Calculated properties

At the GGA-PBEsol level, a Nb dopant on a Ga site in chalcopyrite AgGaS2 (space group I-42d) (1 in 8) shows a substitutional energy of 1.0 eV.